DFT results

IrO₃F (space group P1̄, #2) by r2SCAN+rVV10 -> density 6.93 g/cm³, energy above competing phases 39 meV/atom, cohesive energy 4.26 eV/atom, states at Fermi level 0.40 per eV per atom
BaMo₂O₂(P₂O₇)₂ (space group P2₁/c, #14) by r2SCAN+U (remark: the magnetic order is undecided) -> magnetic moment 0.00 μB/atom